r2SCAN+rVV10 gives the band of the Si-H stretch of SiH2 bonded to C and Si (2 modes per cell) at the reacting site after the step SiH3CH3(g) → SiH2CH3* + H* (at the two atoms of one dimer (bare Si and bare Si)) on clean, 2×1-reconstructed (001) face of silicon (supercell cross-section 2.4 nm²) (remark: not checked against measurements; this method's intensities are noisy on Si and Ge, and weak ones by twofold or more; the product may have lower forms) an infrared intensity I⊥ (per cell, field perpendicular to the surface plane) of 16 km/mol.
DFT (PBEsol) gives the band of the symmetric C-H stretch of CH3 bonded to Si (9 modes per cell) on amorphous SiO2 with 2.1 OSiMe3 and 2.1 OH per nm² (1.5 nm² cell) (remark: not checked against measurements; one small patch, and a learned potential made the glass; rough, from few k-points) a sum of the two in-plane components of the infrared intensity per cell of 9.1 km/mol.